{"compound": "Ca3Y", "space_group": "P4/nmm, #129", "method": "PBEsol", "formation energy from the elements [eV per atom]": 0.03}
{"compound": "MnFeS2", "space_group": "P-4m2, #115", "system": "-1% biaxial strain in the (001) plane", "method": "HSEsol", "remark": "not the ground state; doubtful", "magnetization M [Bohr magnetons per atom]": 0.25}
{"compound": "Ca2Pt6Si", "space_group": "C2/m, #12", "method": "PET-OMat-S (machine-learned potential)", "remark": "without LO-TO splitting", "highest phonon wavenumber at q = 0 (without LO–TO splitting) [cm^-1]": 402}
{"compound": "NiCo3", "space_group": "P4/nmm, #129", "method": "EAM (force field)", "compression modulus [GPa]": 178}
{"compound": "HfNi3", "space_group": "Pmmn, #59", "method": "SevenNet-l3i5 (machine-learned potential)", "atomic volume [Å³ per atom]": 13.0}
{"compound": "Na2H11PO8", "space_group": "Pmn2_1, #31", "system": "+1.5% uniaxial strain along [100]", "method": "r2SCAN+D3(BJ)", "remark": "without LO-TO splitting", "highest phonon wavenumber at q = 0 (without LO–TO splitting) [cm^-1]": 3590}
{"compound": "Ti6In2N", "space_group": "P-3m1, #164", "system": "at 4.5 GPa", "method": "r2SCAN+SOC", "calculated energy gap [eV]": 0.00}
{"compound": "Ti2Rh2ZnGa", "space_group": "C2/m, #12", "method": "MACE-MPA-0 (machine-learned potential)", "atomic volume [Å³ per atom]": 15.2}
{"compound": "wurtzite ZnTe", "space_group": "P6_3mc, #186", "system": "+2% uniaxial strain along [11-20]", "method": "LDA", "CBM effective mass [mₑ]": 0.08, "experimental value": "unstrained ZnTe (cubic (Td), F-43m): electron mass 0.12 m_e (single crystal)"}
{"compound": "WTiO4", "space_group": "I4_1md, #109", "method": "r2SCAN+rVV10", "remark": "doubtful: it includes the strain energy of another functional's geometry", "formation energy from the elements [eV per atom]": -2.67}
{"compound": "NaCl-type HgSe", "system": "at 1.5 GPa", "method": "LDA", "density of states within about 0.2 eV of the Fermi energy [states/eV per atom]": 0.534, "average Fermi velocity [10⁵ m/s]": 6.867}
{"compound": "SnPd2SeS2", "space_group": "C2/m, #12", "method": "r²SCAN", "density of states within about 0.4 eV of the Fermi energy [states/eV per atom]": 0.234}
{"compound": "Ag3Cd2AsO6", "space_group": "C2/m", "method": "PBEsol", "compression modulus [GPa]": 117}
{"compound": "C4H12Br4FeP", "space_group": "F-43m, #216", "system": "+2% biaxial strain in the (001) plane, other dimensions held", "method": "rVV10", "remark": "without LO-TO splitting", "highest phonon wavenumber at q = 0 (without LO–TO splitting) [cm^-1]": 3044}
{"compound": "C6H5N3OSe", "space_group": "P2_1, #4", "system": "at 6 GPa", "method": "LDA", "harmonic mean of the directional hole effective masses [mₑ]": 3.508}
{"compound": "Mg4Rh2PtAu", "space_group": "R-3m, #166", "system": "-0.5% biaxial strain in the (0001) plane", "method": "r²SCAN", "atomic volume [Å³ per atom]": 15.2}